Calculated properties

## monoclinic Sr5CaGa4As8 (space group No. 5)
PBEsol results
directional harmonic mean hole mass ⟨1/m_h*⟩⁻¹: 0.197 m₀
VRH shear modulus G: 27.68 GPa
E_VRH: 69.64 GPa
highest phonon frequency at q = 0 for the cell used in the calculation: 243.8 cm⁻¹
energy of mixing ΔE_mix (reference states: Ca3Ga2As4 and Sr3Ga2As4, both in space group C2/c): -7.427 meV per atom
Hill-averaged Poisson ratio: 0.258

## trigonal ScIn2N3 (space group No. 164), -1.5% biaxial strain in the (0001) plane
GW (G₀W₀@HSE06) results
theoretical lowest direct bandgap: 2.344 eV

## tetragonal YScIn2N4 (space group No. 123), +2.4% biaxial strain in the (001) plane
MS-PBEl results
atomic volume: 13.6 Å³ per atom

## monoclinic InGaAl4N4P2 (space group No. 8)
SevenNet-l3i5 (machine-learned potential) results
atomic volume: 14.4 Å³ per atom

## tetragonal Pt4Pd3Si (space group No. 139)
BEEF-vdW results
enthalpy of formation: -0.20 eV/atom

## fct iron platinum, at 12 GPa
HSE06 results
lowest zone-center optical phonon frequency (negative if imaginary): 184.1 cm⁻¹

## cubic AuNi (space group No. 221)
HSE06 results
theoretical band gap: 0.00 eV

## Y4AsBiSb2 (space group Cmmm), -3.6% biaxial strain in the (001) plane
r2SCAN results
atomic volume: 27.6 Å³ per atom